Calculated properties

amorphous SiO2 with 4.1 F per nm², etch step (*O)SiF3 + HF(g) + HF(g) → *OH + HF(g) + SiF4(g) (HF breaking the last Si-O back bond, with a second HF as the proton's relay; once the site has reacted with 1 HF), at the Si that starts bonded to F at 1.56, F at 1.57, F at 1.57 and O at 1.61 Å, whose 1.61 Å bond breaks, 1.45 nm² cell; r²SCAN+rVV10 (remark: one patch of a glass that a learned potential made; one site of one small amorphous model; the surface is metastable, as it has a lower form); zero-point correction to the activation barrier (from the adsorbed state) -0.08 eV; zero-point correction to the transition-state energy (relative to the separated reactants) 0.08 eV; zero-point correction to the co-adsorption energy of both molecules before reaction 0.16 eV; zero-point correction to the reaction energy (from the separated reactants to the separated products) 0.05 eV
Si(111) with hydrogen termination, reaction GeH2(g) + H* → GeH3* (insertion in a surface bond) at a surface Si atom, 1.15 nm² cell; r²SCAN+rVV10; zero-point correction to the activation barrier (from the adsorbed state) -0.05 eV; zero-point correction to the transition-state energy (relative to the separated reactants) 0.05 eV; zero-point correction to the adsorption energy before reaction 0.10 eV; zero-point correction to the reaction energy (from the separated reactants to the product) 0.13 eV